| Formula | Space group | Theory | Remark | Alloy formation enthalpy from the Pm-3m parent compounds Pd3Sn and Ag3Sn [meV atom⁻¹] |
|---|---|---|---|---|
| Ag2PdSn | P4/mmm | WC | doubtful: it includes the strain energy of another functional's geometry | -0.196 |
| AgPd2Sn | P4/mmm | WC | doubtful: it includes the strain energy of another functional's geometry | -1.622 |